Simulation summary

| Compound | Symmetry | Case | Theory | Remark | Highest Γ-point phonon frequency [cm-1] |
|---|---|---|---|---|---|
| GaAlP2 | P-4m2 | - | PBEsol | without LO-TO splitting | 451 |
| ScInN2 | R3m | at a pressure of 10 GPa | PBEsol | without LO-TO splitting | 635 |